hydrogen-terminated Si(110) surface, reaction Si3H8(g) + H* → Si2H5* + SiH4(g) (exchange with a surface group; the molecule's Si atom gives one of its own H atoms to the leaving group, and takes the surface's) at a surface Si atom, surface supercell of 1.25 nm²
functional: transition-state theory on r²SCAN+rVV10
remark: not checked against measurements
log10 of the reaction rate per free site in s⁻¹ from the gas at 1 Torr and 400 °C: -10.1
log10 of the reaction rate per free site in s⁻¹ from the gas at 1 Torr and 600 °C: -7.4
log10 of the reaction rate per free site in s⁻¹ from the gas at 1 Torr and 800 °C: -5.7
log10 of the reaction rate per free site in s⁻¹ from the gas at 1 Torr and 1000 °C: -4.4
log10 k_ads→TS (k in s⁻¹) at 400 °C: -0.8
log10 k_ads→TS (k in s⁻¹) at 600 °C: 2.2